First-principles data

Q: What does DD-PBE0 on HSE06 geometries give for Cd on Si's site in zinc-blende SiGe in F-43m (an ordered alloy, charge -1, spin 1/2, about Cs symmetry, nucleus: Cd with 4 Ge at 2.51 to 2.63 Å, part of the defect, 2.63 Å from the atom with the most spin) (remark: sensitive to the k-mesh)?
A: The net spin on the atom (in its Voronoi cell) is 0.091 electrons.

Task: estimate the rev-vdW-DF2 result for the reaction Co(EtCp)2(g) + 14 H2O2(g) → Co(s) + 14 CO2(g) + 23 H2(g) (remark: this method missed its lab check, putting depositions too far uphill).
Answer: electronic reaction energy -34.94 eV, reaction free energy with each gas at 1 bar (200 °C) -51.52 eV, reaction free energy with each gas at 1 bar (300 °C) -54.07 eV and reaction free energy with each gas at 1 bar (400 °C) -56.65 eV

Task: estimate the HISS result for a near-interface Si dangling bond with two Si and one Ge back-bonds in the HfO2/SiO2/Si-strained Si0.5Ge0.5(001) stack (0.5 Å into the Si0.5Ge0.5 from interface 1, the upper (001) face of Si0.5Ge0.5 against SiO2, total charge +1, reaction: Si-H → bare Si + H in a nearby bond) (remark: one path at one site in one model; a carrier stays in the bands, so the reacting atoms have another charge; the same calculation in HSE06 missed its lab check).
Answer: forward barrier 2.79 eV

Task: estimate the DFT (PBEsol) result for S_i migration in ZnO (path: the lowest for long-range travel within one plane, charge +2) (remark: a rival form or path lies close; not checked against measurements).
Answer: migration volume (positive if pressure raises the barrier) -5.8 Å³, slope of the migration barrier with tensile biaxial strain in the (001) plane 86 meV/%, slope of the migration barrier with tensile strain under uniaxial stress along [100] (minimum over orientations) 6 meV/% and slope of the migration barrier with tensile strain under uniaxial stress along [100] (maximum over orientations) 47 meV/%

Q: What does RPBE on r2SCAN geometries give for Nb-site Fe (Fe_Nb) in NbB2 in No. 191 (remark: not checked against measurements)?
A: The solution energy (against bulk Fe and bulk Nb) is 2.02 eV.

Q: What does HSE06 ΔSCF on r2SCAN+rVV10 geometries give for an O atom (in C3H9O4Si; bonded to O and Si) of the adsorbed product of the step O-SiMe2(OMe)* + O3 → O-SiMe(OMe)(OOOMe)* (earlier: SiMe2(OMe)2 binds at O-H and loses OMe as MeOH) on hydroxylated α-cristobalite SiO2(101) (single silanols, 4.9 OH/nm²) (θ = 0.61 nm⁻²) (remark: its lab check passed, but had no case like this; the product may have lower forms; less sure, as electrons probably drifted into a level that the hole pulls down)?
A: The core-level O 1s binding energy (from the vacuum level of the adsorbate-free surface, calibrated to one measured line) is 539.02 eV and the core-level O 1s binding-energy shift (relative to the substrate's own line) is 1.07 eV.

Q: What does r2SCAN meta-GGA give for an O atom (bonded to 3 Ga; 2.81 Å from the defect) at an O vacancy with one H 2.8 Å away (charge -1; as H on metal; the missing O was bonded to 3 Ga; the metals nearest to the vacant site are Ga at 1.5 Å, Ga at 1.7 Å, Ga at 2.2 Å, Ga at 3.2 Å and Ga at 3.3 Å) in a-InGaO (In:Ga = 1:5) (remark: not checked against measurements; a learned potential made the glass; metals trap two of the electrons, and in HSE06 such forms are almost never as stable as charge +1; without the cell's charged background, about 0.2 eV higher per unit of positive charge; with the core hole its sign may differ)?
A: The initial-state O 1s binding-energy shift (relative to its element's mean in the defect-free film) is -0.47 eV and the initial-state O 1s binding-energy shift (relative to the same atom without the defect) is 0.28 eV.

Task: estimate the LAK ΔSCF on r2SCAN geometries result for a Ga atom (with a share of the trapped electrons; neighbours O at 1.85, 1.87 and 1.97 Å; nearest metal Ga at 2.42 Å; 1.68 Å from the defect) at an O vacancy holding one H (charge -1; as H on metal; the missing O was bonded to 3 Ga; nearest metals Ga at 1.6 Å, Ga at 1.7 Å, Ga at 2.1 Å, Ga at 3.4 Å and Ga at 3.5 Å) in amorphous 1:4:1 indium-gallium-zinc oxide (remark: not checked against measurements; a learned potential made the glass; metals trap two of the electrons, and in HSE06 such forms are almost never as stable as charge +1; without the cell's charged background, about 0.2 eV higher per unit of positive charge).
Answer: core-level Ga 2p binding-energy shift (relative to its element's mean in the defect-free film) -0.74 eV

Task: estimate the r2SCAN meta-GGA result for the Si-Si pair (Si_Hf–Si_Hf) in hafnon (HfSiO4) (q = -2) (remark: such values missed their lab check).
Answer: initial-state O 1s binding-energy shift from the perfect crystal (one atom 3.8 Å from the defect's centre, the higher in value of 2 sorts there) -1.55 eV and initial-state O 1s binding-energy shift from the perfect crystal (one atom 4.2 Å from the defect's centre) -1.97 eV

Q: What does RPBE//rev-vdW-DF2 give for the elementary step COOH* → CO* + OH* over silicon-terminated ZrSi2(021) indexed with c < a < b (remark: not checked against measurements)?
A: The reaction energy (each species adsorbed separately) is -0.70 eV.

Q: What does DFT (PBEsol) give for randomly distributed substitutional Cl on Ni sites in NiAl in No. 221 (c = 2.8/100 per lattice site, or 6% relative to Ni sites only)?
A: The root-mean-square displacement of the atoms from their lattice sites is 0.12 Å and the largest principal strain against the perfect crystal at equal volume (in any cell, uncertain by up to 2 points) is 0.8 %.

Task: estimate the LDA on r2SCAN+rVV10 geometries result for Y-doped 180° (010) domain wall (Y on the Hf site) in the polar orthorhombic Pca2_1 phase of HfO2 (tetragonal pattern preserved, polar layers aligned, ε = -2% biaxial ⊥ polar axis, q = -1, site (0, 0, 0) in the non-polar parent cell, 52 Å² of wall per defect, O kept within its cation tetrahedron during wall motion) (remark: not checked against measurements; uncorrected for its images' field, which can attract the wall).
Answer: highest overall climb for the wall to pass the defect (easier direction) 0.507 eV and highest overall climb for the wall to pass the defect (harder direction) 0.776 eV

Task: estimate the G0W0@ωB97X-D3(BJ)//ωB97X-D3(BJ) result for gaseous Ge(NH2) (name: amidogermanium) (remark: not checked against measurements).
Answer: binding energy of occupied level 1 (counted from the highest, with levels of like energy grouped) 6.9 eV, binding energy of occupied level 2 (counted from the highest, with levels of like energy grouped) 10.4 eV, binding energy of occupied level 3 (counted from the highest, with levels of like energy grouped) 10.7 eV, binding energy of occupied level 4 (counted from the highest, with levels of like energy grouped) 11.4 eV, binding energy of occupied level 5 (counted from the highest, with levels of like energy grouped) 16.5 eV and binding energy of occupied level 6 (counted from the highest, with levels of like energy grouped) 16.8 eV

Task: estimate the optB88-vdW//rev-vdW-DF2 result for dissociation of adsorbed SiH3Cl into adsorbed SiH2Cl and adsorbed H on Ni-terminated δ-Ni2Si(100), axes ordered b < a < c, at a PF3 precoverage of 2.9 nm⁻² (slab area 1.05 × 10⁻¹⁴ cm² per cell) (remark: the same calculation in rev-vdW-DF2 missed its lab check on clean surfaces' barriers; an adsorbed state may be short-lived; it may split as it lands).
Answer: activation barrier from the adsorbed reactant 0.01 eV

Q: What does r2SCAN meta-GGA give for GaSb (F-43m) with C on 1.56% of the Sb sites (2.7×10²⁰ cm⁻³) (periodic array of neutral dopants, at the undoped r2SCAN+rVV10 lattice, no spin-orbit coupling) (remark: not checked against measurements)?
A: The energy of the conduction valley at L relative to the band edge (undoped host) is 0.194 eV, the change on doping in the energy of the conduction valley at L relative to the band edge is 0.066 eV, the energy of the conduction valley at 0.81 of the way from Γ to X relative to the band edge (undoped host) is 0.558 eV and the change on doping in the energy of the conduction valley at 0.81 of the way from Γ to X relative to the band edge is 0.107 eV.

Q: What does rev-vdW-DF2 give for Cl absorbed interstitially just under the (110) surface of Rh (Cl coverage of 1.6 atoms/nm², most favorable site 2.15 to 4.3 Å beneath the surface) (remark: metastable, as a structure with a displaced host atom lies over 1 eV lower)?
A: The height of Cl above the clean surface's top atoms is -3.77 Å, the distance from Cl to the nearest Rh is 2.15 Å and the Bader charge of Cl is -0.34 e.

Q: What does TASK give for N on O's site near the interface of SiO2 on the polar faces of GaN (2.3 Å into the amorphous SiO2 from interface 1, the Ga face, (0001), of GaN against SiO2, at a site bonded to 2 Si) (remark: one site in one model; shallow levels aren't counted)?
A: The stable charge with the Fermi level at the VBM of GaN is 0.00 e and the stable charge with the Fermi level at the CBM of GaN is -1 e.

Q: What does HSE06 hybrid DFT give for Tc on Sn's site in rutile SnO2 in P42/mnm (charge +1, spin 1, about C2h symmetry, nucleus: O with 3 Sn at 2.05 to 2.08 Å, 3.79 Å from the atom with the most spin, mean of 4 alike)?
A: The principal ¹⁷O hyperfine value (smallest in size) is -3.01 MHz, the principal ¹⁷O hyperfine value (middle in size) is -3.78 MHz, the principal ¹⁷O hyperfine value (largest in size) is -5.21 MHz and the core-polarization part of the isotropic ¹⁷O hyperfine coupling is 0.56 MHz.

Q: What does r2SCAN+rVV10//rev-vdW-DF2 give for Zr(CH3)Cp adsorbed on Al-terminated D023-ZrAl3(110) (remark: the same calculation in rev-vdW-DF2 missed its lab check)?
A: The formation energy (against Zr(s), CH4(g) and H2(g)) is 4.26 eV.

Q: What does LAK on r2SCAN geometries give for 3C-SiC (space group F-43m) with 1.56% of the C atoms replaced by Se (7.6×10²⁰ cm⁻³) (periodic dopants in the neutral charge state, lattice vectors of the r2SCAN-relaxed undoped host, spin-orbit effects omitted) (remark: not checked against measurements)?
A: The shift of the valence band edge on doping (aligned at the host's cores) is -0.036 eV, the spectral weight kept by the valence band edge is 99 %, the share of the valence band edge on Se is 1.0 %, the shift of the conduction band edge on doping (aligned at the host's cores) is -0.165 eV, the spectral weight kept by the conduction band edge is 98 % and the share of the conduction band edge on Se is 1.8 %.

Q: What does HSE06 on r2SCAN geometries give for GaAlAs2 (P-4m2) with Zn on 12.5% of the Al sites (1.4×10²¹ cm⁻³) (ordered alloy, periodic array of neutral dopants, at the undoped r2SCAN lattice, no spin-orbit coupling) (remark: this method missed its lab check)?
A: The calculated change in the band gap (undoped host with as many holes in jellium) is -0.009 eV, the rise of the absorption edge (undoped host with as many holes in jellium) is 0.376 eV, the optical effective mass (undoped host with as many holes in jellium) is 0.494 m_e and the unscreened plasma energy (undoped host with as many holes in jellium) is 1.95 eV.

Q: What does harmonic transition-state theory on r2SCAN+rVV10//rev-vdW-DF2 give for the surface reaction RuO4* → RuO3* + O* on the (110) face of CsCl-type RuSi with mixed Ru–Si termination and 16.5 preadsorbed Ru per nm² (slab area 0.97 × 10⁻¹⁴ cm² per cell) (remark: the same calculation in rev-vdW-DF2 missed its lab check on clean surfaces' barriers; the surface itself rearranges; the program warned about an electronic state; may be too fast, as any rise to the separated fragments isn't counted)?
A: The log10 of the reaction probability per collision from the gas (300 °C) is 0.0.

Task: estimate the r2SCAN meta-GGA result for antipolar orthorhombic (Pbca) ZrO2 with La on 6.25% of the cation sites and compensating vacancies on 1.56% of the O sites (clamped to the polar phase's (001) plane at -1% biaxial strain, in its own lowest orientation, one quasi-random Zr30La2O63 cell) (remark: not checked against measurements).
Answer: energy relative to the polar Pca21 film -8.1 meV per formula unit

Task: estimate the PBEsol on HSE06 geometries result for the Al-Zn pair (Al_Ga–Zn_Ga) in β-Ga2O3 in No. 12 (charge +1, spin 1, on the Ga site with 4 O at a mean 1.84 Å and the Ga site with 6 O at a mean 2.00 Å, about C1 symmetry).
Answer: net spin on all the Al atoms 0.00 electrons, net spin on all the Ga atoms -0.03 electrons, net spin on all the O atoms 2.00 electrons and net spin on all the Zn atoms 0.03 electrons

Task: estimate the RPBE-D3(0) on r2SCAN+rVV10 geometries result for one Se atom on free-standing graphene with a Stone-Thrower-Wales defect (position: landing site) (remark: bonds of the sheet break open; new bonds form within the sheet; the atom heals the defect).
Answer: net spin moment 2 μB

Q: What does optB88-vdW on rev-vdW-DF2 geometries give for an ordered monolayer of the alcohol C8H18O (R-OH → RO* + H*, R = octyl, H* on a surface anion) on bare tetragonal SrTiO3(001), TiO2-ended (4.95 molecules per nm², 3 per cell) (remark: this kind of calculation missed its lab check; such changes were mostly too negative)?
A: The change in work function on coating (the step in the vacuum level, with no band bending) is -0.85 eV.

Q: What does HSE06 hybrid DFT give for the Bi-C pair (Bi_Ge–C_Ge) in Ge (at the measured lattice, charge 0, spin 1/2, about C3v symmetry, nucleus: Bi with 1 C at 2.56 Å and 3 Ge at 2.71 to 2.72 Å, part of the defect, 2.56 Å from the atom with the most spin)?
A: The net spin on the atom (in its Voronoi cell) is 0.058 electrons, the net s spin on the atom (in its PAW sphere) is 0.064 electrons, the net p spin on the atom (in its PAW sphere) is -0.024 electrons and the net d spin on the atom (in its PAW sphere) is 0.007 electrons.

Task: estimate the HSE06 hybrid DFT result for HfO2 in the polar orthorhombic Pca2_1 structure with Y replacing 6.25% and Ce replacing 3.12% of the cations, charge-balanced by vacancies on 1.56% of the O sites (fully relaxed, single Hf29Y2CeO63 SQS).
Answer: mean static permittivity (at fixed strain) 21.6, static permittivity along the long axis a (at fixed strain) 19.0, static permittivity along b (at fixed strain) 22.7 and static permittivity along the polar axis c (at fixed strain) 23.0

Task: estimate the HSE06 hybrid DFT result for a Zr monovacancy (V_Zr) in ZrSiO4 in No. 141 (spin magnetic moments of 1 and 0 μB in charge states -1 and -2, respectively) (remark: one charge is never the lowest (negative U); the carrier changes its orbital on the way; from an extrapolated curve; such barriers missed their lab check, and real ones can be far lower).
Answer: classical capture barrier from the configuration-coordinate curves (hole capture at charge -2) 0.02 eV

Task: estimate the r2SCAN on HSE06 geometries result for the Ti-N pair (Ti_Si–N_i) in 4H-SiC (4H polytype, charge +2, spin 1/2, on the quasi-cubic site of Si, about Cs symmetry, nucleus: Si with 4 C at 1.84 to 1.90 Å, 2.69 Å from the atom with the most spin, mean of 2 alike) (remark: the isotropic part lacks core polarization).
Answer: isotropic ²⁹Si hyperfine coupling a -68.9 MHz and axial ²⁹Si hyperfine coupling b (A∥ = a + 2b) -13.8 MHz

Q: What does DD-PBE0 on HSE06 geometries give for the Cl-Ge pair (Cl_O–Ge_Al) in corundum (Al2O3) (charge +1, spin 1/2, about C1 symmetry, nucleus: O with 3 Al at 1.85 to 2.01 Å and 1 Ge at 2.18 Å, 2.18 Å from the atom with the most spin) (remark: this charge is never the stable one; the sign means little, as η is near 1)?
A: The quadrupole coupling eQVzz/h of ¹⁷O is -1.92 MHz.

Q: What does ωB97M-V/SMD//B3LYP-D4 with no outer waters give for [Zr(C4H2O4)(OH)2(H2O)2] in water (distorted octahedral, singlet, ligand bound by 2 carboxyl O; ligand, in any protonation state: maleate)?
A: The lowest Wiberg bond order from Zr to the ligand's carboxyl O is 0.47, the highest Wiberg bond order from Zr to the ligand's carboxyl O is 0.61, the lowest Wiberg bond order from Zr to hydroxide is 0.94, the highest Wiberg bond order from Zr to hydroxide is 0.95, the lowest Wiberg bond order from Zr to water is 0.28 and the highest Wiberg bond order from Zr to water is 0.33.